At the DFT (PBEsol) level, DyB2C2 (P4/mbm) shows an E_form of -0.49 eV per atom.
According to r²SCAN+U, Ruddlesden–Popper NaLaTiO4 has an E_form of -3.26 eV per atom.
According to r2SCAN meta-GGA, caesium perrhenate (CsReO4) (I41/a) has an E_form of -2.05 eV per atom. Measurements on CsReO4 (Pnma) find a formation enthalpy of -1076 kJ/mol (298 K).
According to r2SCAN meta-GGA, FeSi3 (P21/m) has an E_form of -0.09 eV per atom.
According to r2SCAN meta-GGA, TaNi6In (P4/mmm) has an E_form of -0.24 eV per atom.
According to r2SCAN meta-GGA, ZrNb3N4 (Pm-3m) has an E_form of -1.31 eV per atom.
At the r2SCAN meta-GGA level, Mg4Sb2O9 (P-3c1) shows an E_form of -2.38 eV per atom.
At the r2SCAN meta-GGA level, BaAu3Cd2 (Cmcm) shows an E_form of -0.52 eV per atom.
According to r2SCAN meta-GGA, Sr2PtZn3 (Fmmm) has an E_form of -0.50 eV per atom.
According to r²SCANh, AcSiS3 (P21/c) has an E_form of -1.75 eV per atom.
According to r²SCAN+rVV10, Ge3As2P (C2/m) has an E_form of -0.04 eV per atom.
According to r2SCAN meta-GGA, TaNb4Ge3 (I4/mcm) has an E_form of -0.52 eV per atom.
According to r2SCAN meta-GGA, silver aluminium oxide (AgAlO2) (P63/mmc) has an E_form of -2.17 eV per atom.
According to r2SCAN meta-GGA, Ba2Ge (Pnma) has an E_form of -0.64 eV per atom.
At the r2SCAN meta-GGA level, Zn2PtO4 (Imma) shows an E_form of -1.22 eV per atom.
According to r2SCAN meta-GGA, Nb4CoP (P4/mcc) has an E_form of -0.45 eV per atom.